DFT results

Within r2SCAN+rVV10, silicon yttrium oxynitride glass (Y/(Si+Y) = 0.39, N/(N+O) = 0.14) (remark: a learned potential made the glass; this method failed its lab check; its conductivities tend to be low) is found to have an Allen-Feldman thermal conductivity at 100 K of 0.402 W/(m K), an Allen-Feldman thermal conductivity at 150 K of 0.549 W/(m K), an Allen-Feldman thermal conductivity at 200 K of 0.650 W/(m K), an Allen-Feldman thermal conductivity at 250 K of 0.722 W/(m K), an Allen-Feldman thermal conductivity at 400 K of 0.847 W/(m K) and an Allen-Feldman thermal conductivity at 500 K of 0.891 W/(m K).
Within r2SCAN+rVV10, silicon oxynitride glass (N/(N+O) = 0.9) (remark: a learned potential made the glass; this method failed its lab check; its conductivities tend to be low) is found to have an Allen-Feldman thermal conductivity at 100 K of 0.511 W/(m K), an Allen-Feldman thermal conductivity at 150 K of 0.847 W/(m K), an Allen-Feldman thermal conductivity at 200 K of 1.11 W/(m K), an Allen-Feldman thermal conductivity at 250 K of 1.31 W/(m K), an Allen-Feldman thermal conductivity at 400 K of 1.66 W/(m K) and an Allen-Feldman thermal conductivity at 500 K of 1.78 W/(m K).
amorphous Al73Si27 oxide was studied in r2SCAN+rVV10 (remark: a learned potential made the glass; this method failed its lab check; its conductivities tend to be low), where its Allen-Feldman thermal conductivity at 100 K equals 0.491 W/(m K), its Allen-Feldman thermal conductivity at 150 K equals 0.760 W/(m K), its Allen-Feldman thermal conductivity at 200 K equals 0.966 W/(m K), its Allen-Feldman thermal conductivity at 250 K equals 1.12 W/(m K), its Allen-Feldman thermal conductivity at 400 K equals 1.38 W/(m K) and its Allen-Feldman thermal conductivity at 500 K equals 1.46 W/(m K).
Within r2SCAN+rVV10, amorphous Zn65Zr28Ga7 oxide (remark: a learned potential made the glass; this method failed its lab check; its conductivities tend to be low) is found to have an Allen-Feldman thermal conductivity at 100 K of 0.494 W/(m K), an Allen-Feldman thermal conductivity at 150 K of 0.659 W/(m K), an Allen-Feldman thermal conductivity at 200 K of 0.770 W/(m K), an Allen-Feldman thermal conductivity at 250 K of 0.846 W/(m K), an Allen-Feldman thermal conductivity at 400 K of 0.962 W/(m K) and an Allen-Feldman thermal conductivity at 500 K of 0.996 W/(m K).
Within r2SCAN+rVV10, silicon boron oxynitride glass (B/(Si+B) = 0.2, N/(N+O) = 0.72) (remark: a learned potential made the glass; this method failed its lab check; its conductivities tend to be low) is found to have an Allen-Feldman thermal conductivity at 600 K of 1.58 W/(m K).
Within r2SCAN+rVV10, S0.65Ga0.3As0.05 glass (remark: a learned potential made the glass; this method failed its lab check; its conductivities tend to be low) is found to have an Allen-Feldman thermal conductivity at 100 K of 0.201 W/(m K), an Allen-Feldman thermal conductivity at 150 K of 0.226 W/(m K), an Allen-Feldman thermal conductivity at 200 K of 0.239 W/(m K), an Allen-Feldman thermal conductivity at 250 K of 0.246 W/(m K), an Allen-Feldman thermal conductivity at 400 K of 0.254 W/(m K) and an Allen-Feldman thermal conductivity at 500 K of 0.257 W/(m K).
Within r2SCAN+rVV10, Te0.8Se0.15As0.05 glass (remark: a learned potential made the glass; this method failed its lab check; its conductivities tend to be low) is found to have an Allen-Feldman thermal conductivity at 100 K of 0.136 W/(m K), an Allen-Feldman thermal conductivity at 150 K of 0.140 W/(m K), an Allen-Feldman thermal conductivity at 200 K of 0.142 W/(m K), an Allen-Feldman thermal conductivity at 250 K of 0.143 W/(m K), an Allen-Feldman thermal conductivity at 400 K of 0.144 W/(m K) and an Allen-Feldman thermal conductivity at 500 K of 0.144 W/(m K).
amorphous Ge11Se89 was studied in r2SCAN+rVV10 (remark: a learned potential made the glass; this method failed its lab check; its conductivities tend to be low), where its Allen-Feldman thermal conductivity at 600 K equals 0.130 W/(m K).
Within r2SCAN+rVV10, silicon-carbon-hydrogen glass (57 at.% Si, 8 at.% C and 35 at.% H, 2.213 g/cm3) (remark: a learned potential made the glass; the alloy has partly unmixed; this method failed its lab check; its conductivities tend to be low) is found to have an Allen-Feldman thermal conductivity at 600 K of 0.639 W/(m K).
SiN glass (atomic ratio Si:N = 50:50, 2.854 g/cm3) was studied in r2SCAN+rVV10 (remark: a learned potential made the glass; this method failed its lab check; its conductivities tend to be low), where its Allen-Feldman thermal conductivity at 600 K equals 1.53 W/(m K).
amorphous B51N35C14 at 2.341 g/cm³ was studied in r2SCAN+rVV10 (remark: a learned potential made the glass; this method failed its lab check; its conductivities tend to be low), where its Allen-Feldman thermal conductivity at 100 K equals 0.430 W/(m K), its Allen-Feldman thermal conductivity at 150 K equals 0.769 W/(m K), its Allen-Feldman thermal conductivity at 200 K equals 1.11 W/(m K), its Allen-Feldman thermal conductivity at 250 K equals 1.42 W/(m K), its Allen-Feldman thermal conductivity at 400 K equals 2.07 W/(m K) and its Allen-Feldman thermal conductivity at 500 K equals 2.34 W/(m K).
silicon-nitrogen-hydrogen glass (43 at.% Si, 29 at.% N and 28 at.% H, 2.331 g/cm3) was studied in r2SCAN+rVV10 (remark: a learned potential made the glass; this method failed its lab check; its conductivities tend to be low), where its Allen-Feldman thermal conductivity at 100 K equals 0.360 W/(m K), its Allen-Feldman thermal conductivity at 150 K equals 0.518 W/(m K), its Allen-Feldman thermal conductivity at 200 K equals 0.629 W/(m K), its Allen-Feldman thermal conductivity at 250 K equals 0.709 W/(m K), its Allen-Feldman thermal conductivity at 400 K equals 0.848 W/(m K) and its Allen-Feldman thermal conductivity at 500 K equals 0.895 W/(m K).
Within r2SCAN+rVV10, amorphous Sb43Si20Te37 (remark: a learned potential made the glass; this method failed its lab check; its conductivities tend to be low) is found to have an Allen-Feldman thermal conductivity at 100 K of 0.123 W/(m K), an Allen-Feldman thermal conductivity at 150 K of 0.128 W/(m K), an Allen-Feldman thermal conductivity at 200 K of 0.130 W/(m K), an Allen-Feldman thermal conductivity at 250 K of 0.131 W/(m K), an Allen-Feldman thermal conductivity at 400 K of 0.132 W/(m K) and an Allen-Feldman thermal conductivity at 500 K of 0.132 W/(m K).
Within r2SCAN+rVV10, Te0.71In0.12S0.11Se0.06 glass (remark: a learned potential made the glass; the alloy has partly unmixed; this method failed its lab check; its conductivities tend to be low) is found to have an Allen-Feldman thermal conductivity at 100 K of 0.136 W/(m K), an Allen-Feldman thermal conductivity at 150 K of 0.141 W/(m K), an Allen-Feldman thermal conductivity at 200 K of 0.143 W/(m K), an Allen-Feldman thermal conductivity at 250 K of 0.144 W/(m K), an Allen-Feldman thermal conductivity at 400 K of 0.146 W/(m K) and an Allen-Feldman thermal conductivity at 500 K of 0.146 W/(m K).
Si0.8Ca0.2O1.8 glass was studied in r2SCAN+rVV10 (remark: a learned potential made the glass; this method failed its lab check; its conductivities tend to be low), where its Allen-Feldman thermal conductivity at 600 K equals 1.01 W/(m K).
amorphous 66.7SiO$_2$–17.3P$_2$O$_5$–16B$_2$O$_3$ (mol%) was studied in r2SCAN+rVV10 (remark: a learned potential made the glass; the cells have voids; this method failed its lab check; its conductivities tend to be low), where its Allen-Feldman thermal conductivity at 100 K equals 0.379 W/(m K), its Allen-Feldman thermal conductivity at 150 K equals 0.522 W/(m K), its Allen-Feldman thermal conductivity at 200 K equals 0.625 W/(m K), its Allen-Feldman thermal conductivity at 250 K equals 0.702 W/(m K), its Allen-Feldman thermal conductivity at 400 K equals 0.844 W/(m K) and its Allen-Feldman thermal conductivity at 500 K equals 0.899 W/(m K).
Within r2SCAN+rVV10, SnInOx glass (Sn:In = 71:29) (remark: a learned potential made the glass; this method failed its lab check; its conductivities tend to be low) is found to have an Allen-Feldman thermal conductivity at 600 K of 0.950 W/(m K).
Within r2SCAN+rVV10, Al0.74Sr0.26O1.37 glass (remark: a learned potential made the glass; this method failed its lab check; its conductivities tend to be low) is found to have an Allen-Feldman thermal conductivity at 100 K of 0.441 W/(m K), an Allen-Feldman thermal conductivity at 150 K of 0.638 W/(m K), an Allen-Feldman thermal conductivity at 200 K of 0.781 W/(m K), an Allen-Feldman thermal conductivity at 250 K of 0.883 W/(m K), an Allen-Feldman thermal conductivity at 400 K of 1.05 W/(m K) and an Allen-Feldman thermal conductivity at 500 K of 1.11 W/(m K).
Within r2SCAN+rVV10, Hf0.56Si0.26La0.18O1.91 glass (remark: a learned potential made the glass; this method failed its lab check; its conductivities tend to be low) is found to have an Allen-Feldman thermal conductivity at 100 K of 0.351 W/(m K), an Allen-Feldman thermal conductivity at 150 K of 0.471 W/(m K), an Allen-Feldman thermal conductivity at 200 K of 0.559 W/(m K), an Allen-Feldman thermal conductivity at 250 K of 0.623 W/(m K), an Allen-Feldman thermal conductivity at 400 K of 0.730 W/(m K) and an Allen-Feldman thermal conductivity at 500 K of 0.764 W/(m K).
amorphous 46ZnO–29GeO$_2$–25SnO$_2$ (mol%) was studied in r2SCAN+rVV10 (remark: a learned potential made the glass; this method failed its lab check; its conductivities tend to be low), where its Allen-Feldman thermal conductivity at 100 K equals 0.436 W/(m K), its Allen-Feldman thermal conductivity at 150 K equals 0.567 W/(m K), its Allen-Feldman thermal conductivity at 200 K equals 0.652 W/(m K), its Allen-Feldman thermal conductivity at 250 K equals 0.710 W/(m K), its Allen-Feldman thermal conductivity at 400 K equals 0.801 W/(m K) and its Allen-Feldman thermal conductivity at 500 K equals 0.829 W/(m K).
Within r2SCAN+rVV10, Nb0.63Si0.24La0.13O2.25 glass (remark: a learned potential made the glass; this method failed its lab check; its conductivities tend to be low) is found to have an Allen-Feldman thermal conductivity at 600 K of 0.784 W/(m K).
Within r2SCAN+rVV10, Si0.71P0.18Ca0.11O1.98 glass (remark: a learned potential made the glass; this method failed its lab check; its conductivities tend to be low) is found to have an Allen-Feldman thermal conductivity at 100 K of 0.423 W/(m K), an Allen-Feldman thermal conductivity at 150 K of 0.574 W/(m K), an Allen-Feldman thermal conductivity at 200 K of 0.678 W/(m K), an Allen-Feldman thermal conductivity at 250 K of 0.753 W/(m K), an Allen-Feldman thermal conductivity at 400 K of 0.888 W/(m K) and an Allen-Feldman thermal conductivity at 500 K of 0.939 W/(m K).
Hf0.55Ta0.34Y0.11O2.12 glass was studied in r2SCAN+rVV10 (remark: a learned potential made the glass; this method failed its lab check; its conductivities tend to be low), where its Allen-Feldman thermal conductivity at 100 K equals 0.401 W/(m K), its Allen-Feldman thermal conductivity at 150 K equals 0.551 W/(m K), its Allen-Feldman thermal conductivity at 200 K equals 0.665 W/(m K), its Allen-Feldman thermal conductivity at 250 K equals 0.750 W/(m K), its Allen-Feldman thermal conductivity at 400 K equals 0.889 W/(m K) and its Allen-Feldman thermal conductivity at 500 K equals 0.933 W/(m K).
Within r2SCAN+rVV10, boron-carbon-hydrogen glass (40 at.% B, 55 at.% C and 5 at.% H, 2.944 g/cm3) (remark: a learned potential made the glass; the glass is under strong stress; this method failed its lab check; its conductivities tend to be low) is found to have an Allen-Feldman thermal conductivity at 100 K of 0.450 W/(m K), an Allen-Feldman thermal conductivity at 150 K of 0.873 W/(m K), an Allen-Feldman thermal conductivity at 200 K of 1.30 W/(m K), an Allen-Feldman thermal conductivity at 250 K of 1.68 W/(m K), an Allen-Feldman thermal conductivity at 400 K of 2.46 W/(m K) and an Allen-Feldman thermal conductivity at 500 K of 2.76 W/(m K).
In-Te-Sb glass (33.3 at.% Te and 16.7 at.% Sb, balance In) was studied in r2SCAN+rVV10 (remark: a learned potential made the glass; this method failed its lab check; its conductivities tend to be low), where its Allen-Feldman thermal conductivity at 600 K equals 0.185 W/(m K).
amorphous Hf92Si8 oxynitride with 16% N was studied in r2SCAN+rVV10 (remark: a learned potential made the glass; this method failed its lab check; its conductivities tend to be low), where its Allen-Feldman thermal conductivity at 100 K equals 0.408 W/(m K), its Allen-Feldman thermal conductivity at 150 K equals 0.556 W/(m K), its Allen-Feldman thermal conductivity at 200 K equals 0.670 W/(m K), its Allen-Feldman thermal conductivity at 250 K equals 0.754 W/(m K), its Allen-Feldman thermal conductivity at 400 K equals 0.893 W/(m K) and its Allen-Feldman thermal conductivity at 500 K equals 0.936 W/(m K).
Within r2SCAN+rVV10, indium gallium oxide glass (Ga/(In+Ga) = 0.3) (remark: a learned potential made the glass; this method failed its lab check; its conductivities tend to be low) is found to have an Allen-Feldman thermal conductivity at 100 K of 0.439 W/(m K), an Allen-Feldman thermal conductivity at 150 K of 0.574 W/(m K), an Allen-Feldman thermal conductivity at 200 K of 0.666 W/(m K), an Allen-Feldman thermal conductivity at 250 K of 0.730 W/(m K), an Allen-Feldman thermal conductivity at 400 K of 0.826 W/(m K) and an Allen-Feldman thermal conductivity at 500 K of 0.855 W/(m K).
amorphous Sb49Te51 was studied in r2SCAN+rVV10 (remark: a learned potential made the glass; this method failed its lab check; its conductivities tend to be low), where its Allen-Feldman thermal conductivity at 100 K equals 0.155 W/(m K), its Allen-Feldman thermal conductivity at 150 K equals 0.161 W/(m K), its Allen-Feldman thermal conductivity at 200 K equals 0.164 W/(m K), its Allen-Feldman thermal conductivity at 250 K equals 0.165 W/(m K), its Allen-Feldman thermal conductivity at 400 K equals 0.166 W/(m K) and its Allen-Feldman thermal conductivity at 500 K equals 0.167 W/(m K).
Hf0.67Si0.27Ti0.06Ox glass was studied in r2SCAN+rVV10 (remark: a learned potential made the glass; this method failed its lab check; its conductivities tend to be low), where its Allen-Feldman thermal conductivity at 100 K equals 0.343 W/(m K), its Allen-Feldman thermal conductivity at 150 K equals 0.470 W/(m K), its Allen-Feldman thermal conductivity at 200 K equals 0.565 W/(m K), its Allen-Feldman thermal conductivity at 250 K equals 0.636 W/(m K), its Allen-Feldman thermal conductivity at 400 K equals 0.758 W/(m K) and its Allen-Feldman thermal conductivity at 500 K equals 0.798 W/(m K).
amorphous In65Ge22Zn13 oxide was studied in r2SCAN+rVV10 (remark: a learned potential made the glass; this method failed its lab check; its conductivities tend to be low), where its Allen-Feldman thermal conductivity at 100 K equals 0.426 W/(m K), its Allen-Feldman thermal conductivity at 150 K equals 0.551 W/(m K), its Allen-Feldman thermal conductivity at 200 K equals 0.634 W/(m K), its Allen-Feldman thermal conductivity at 250 K equals 0.690 W/(m K), its Allen-Feldman thermal conductivity at 400 K equals 0.775 W/(m K) and its Allen-Feldman thermal conductivity at 500 K equals 0.800 W/(m K).
Hf0.62Si0.27Zr0.11Ox glass was studied in r2SCAN+rVV10 (remark: a learned potential made the glass; this method failed its lab check; its conductivities tend to be low), where its Allen-Feldman thermal conductivity at 100 K equals 0.353 W/(m K), its Allen-Feldman thermal conductivity at 150 K equals 0.483 W/(m K), its Allen-Feldman thermal conductivity at 200 K equals 0.580 W/(m K), its Allen-Feldman thermal conductivity at 250 K equals 0.652 W/(m K), its Allen-Feldman thermal conductivity at 400 K equals 0.773 W/(m K) and its Allen-Feldman thermal conductivity at 500 K equals 0.813 W/(m K).
Al0.71Si0.15Ca0.14O1.5 glass was studied in r2SCAN+rVV10 (remark: a learned potential made the glass; this method failed its lab check; its conductivities tend to be low), where its Allen-Feldman thermal conductivity at 100 K equals 0.509 W/(m K), its Allen-Feldman thermal conductivity at 150 K equals 0.764 W/(m K), its Allen-Feldman thermal conductivity at 200 K equals 0.951 W/(m K), its Allen-Feldman thermal conductivity at 250 K equals 1.09 W/(m K), its Allen-Feldman thermal conductivity at 400 K equals 1.31 W/(m K) and its Allen-Feldman thermal conductivity at 500 K equals 1.39 W/(m K).